| Compound | Space group | Case | Functional | Result |
|---|---|---|---|---|
| Co₃YB₂ | P6/mmm | at 15 gigapascals | DFT-PBEsol | lowest Γ-point phonon frequency excluding acoustic modes (imaginary reported as negative) 177.3 cm⁻¹ |
| NbScSr₂O₆ | C2/m | +1.2% shear deformation between [001] and [010] | SCAN0 | theoretical smallest direct gap 5.668 eV |
| MgCd2PbSSe3 | Pm | - | r²SCAN+SOC | formation energy per atom -0.82 eV atom⁻¹ |
| ordered Mg₀.₂₅Cd₀.₇₅O | Pmmm | - | DFT-r2SCAN | lowest Γ-point phonon frequency excluding acoustic modes (imaginary reported as negative) 13.72 cm⁻¹ |
| AgY₂Cd | P4/mmm | - | WC | lowest Γ-point phonon frequency excluding acoustic modes (imaginary reported as negative) 88.91 cm⁻¹ |
| In₂AgNb | P4/mmm | - | MACE-MPA-0 (machine-learned potential) | formation energy per atom 0.06 eV atom⁻¹ |
| In2NiCu | P4/mmm | on the lattice of Mg2NiCu | DFT-r2SCAN | average nearest-neighbor distance 2.643 Å; mean distance d_avg of the 14 nearest atoms from the In site 2.833 Å |
| CoIrRuNb | Pmmm | at 6 gigapascals | HISS | theoretical energy gap 0.00 eV |